Simulation summary

tetragonal CuAgB2S4 [No. 82], (100) plane strained biaxially by -1.2% by r2SCAN+D4 -> average volume per atom 14.8 A^3/atom